According to HSE06+D3(BJ), SbTeBr in P3m1 has a calculated width of the largest electronic gap close to E$_{F}$ of 1.329 eV and a calculated HOMO-LUMO gap of 1.329 eV.
According to HSE12, a tin-on-molybdenum substitution (Sn$_{\mathrm{Mo}}$) in scheelite-type MoSrO$_{4}$ (substitution level 1/4) (remark: doubtful) has a calculated width of the largest electronic gap close to E$_{F}$ of 2.813 eV.
According to HSE06, the neutral sodium vacancy (V$_{\mathrm{Na}}$) (site 1 of 2) in ZrMnNa$_{2}$Se$_{4}$ in P2/m, no. 10 (supercell size: 32 atoms) (remark: not the ground state) has a calculated width of the largest electronic gap close to E$_{F}$ of 0.798 eV, a calculated HOMO-LUMO gap of 0.000 eV, a total spin moment m$_{s}$ of the cell of 19 μ_B and a maximum local spin moment of 4.451 μ_B.
According to MVS, a germanium-on-oxygen substitution (Ge$_{\mathrm{O}}$) (site 3 of 3) in V$_{2}$CaO$_{6}$ in C2/m, no. 12 (substitution level 1/18) has a calculated width of the largest electronic gap close to E$_{F}$ of 1.753 eV and a calculated HOMO-LUMO gap of 0.117 eV.
According to DD-RSH-CAM, the neutral oxygen vacancy (V$_{\mathrm{O}}$) (site 4 of 4) in Cr$_{2}$K$_{2}$O$_{7}$ in C2/c, no. 15 (supercell size: 44 atoms) has a calculated width of the largest electronic gap close to E$_{F}$ of 5.994 eV, a calculated HOMO-LUMO gap of 5.994 eV, a total spin moment m$_{s}$ of the cell of 2 μ_B and a maximum local spin moment of 1.725 μ_B.
At the rVV10 level, the neutral sulfur vacancy (V$_{\mathrm{S}}$) (site 1 of 3) in MgBaSiS$_{4}$ in P2$_{1}$/m, no. 11 (supercell size: 28 atoms) shows a calculated width of the largest electronic gap close to E$_{F}$ of 2.284 eV and a calculated HOMO-LUMO gap of 2.284 eV.
In the lab, undoped Al4C3 (R-3m) shows a band gap of 3.0 eV (approximate value). According to DD-RSH-CAM, a chromium-on-aluminum substitution (Cr$_{\mathrm{Al}}$) (4-fold site) in rhombohedral Al$_{4}$C$_{3}$ in R$\bar{3}$m, no. 166 (substitution level 1/36) has a calculated width of the largest electronic gap close to E$_{F}$ of 1.629 eV, a calculated HOMO-LUMO gap of 1.629 eV, a total spin moment m$_{s}$ of the cell of 3 μ_B and a maximum local spin moment of 2.594 μ_B.
According to HISS, the neutral oxygen vacancy (V$_{\mathrm{O}}$) (site 1 of 3) in KH$_{3}$Cu$_{2}$P$_{2}$O$_{8}$F$_{2}$ in C2/m, no. 12 (supercell size: 36 atoms) (remark: doubtful: the run may have ended in a false, metastable or unconverged electronic or spin state) has a calculated width of the largest electronic gap close to E$_{F}$ of 2.394 eV and a calculated HOMO-LUMO gap of 2.394 eV.
At the HSE06 level, AlGa$_{5}$N$_{3}$P$_{3}$ in Cm, no. 8 shows a calculated width of the largest electronic gap close to E$_{F}$ of 0.934 eV and a calculated HOMO-LUMO gap of 0.934 eV.
At the GW (G0W0@r2SCAN) level, the neutral indium vacancy (V$_{\mathrm{In}}$) in Al$_{2}$In$_{3}$Sc$_{3}$N$_{8}$ in P3m1, no. 156 (supercell size: 32 atoms) shows a calculated width of the largest electronic gap close to E$_{F}$ of 1.189 eV and a calculated HOMO-LUMO gap of 1.189 eV.
According to r2SCAN, a fluorine-on-sulfur substitution (F$_{\mathrm{S}}$) in AgHS in C2/m, no. 12 (substitution level 1/16) has a calculated width of the largest electronic gap close to E$_{F}$ of 0.892 eV and a calculated HOMO-LUMO gap of 0.000 eV.
At the PBEsol level, the neutral selenium vacancy (V$_{\mathrm{Se}}$) (site 1 of 4) in Cd$_{2}$SSe in R3m, no. 160 (supercell size: 48 atoms) shows a calculated width of the largest electronic gap close to E$_{F}$ of 0.711 eV and a calculated HOMO-LUMO gap of 0.711 eV.
According to DSH, Al$_{2}$InNP$_{2}$ in I$\bar{4}$m2, no. 119 has a calculated width of the largest electronic gap close to E$_{F}$ of 1.090 eV and a calculated HOMO-LUMO gap of 1.090 eV.
According to HSE06, famatinite-type Ga$_{3}$InP$_{4}$ in I$\bar{4}$2m, no. 121 has a calculated width of the largest electronic gap close to E$_{F}$ of 2.265 eV and a calculated HOMO-LUMO gap of 2.265 eV.
At the PBEsol level, an iridium-on-germanium substitution (Ir$_{\mathrm{Ge}}$) in scheelite HfGeO$_{4}$ (25% Ir doping) (remark: doubtful) shows a calculated width of the largest electronic gap close to E$_{F}$ of 1.490 eV.
Experiment gives undoped BeS (F-43m) a band gap of 5.5 eV. According to HSE06, a tellurium-on-beryllium substitution (Te$_{\mathrm{Be}}$) in zinc-blende BeS (substitution level 1/27) has a calculated width of the largest electronic gap close to E$_{F}$ of 1.585 eV and a calculated HOMO-LUMO gap of 1.585 eV.